Ag3Sn3Ge2As6 in I-43m by r2SCAN, on the structure from HSEsol → high-frequency dielectric constant calculated with r2SCAN 16.01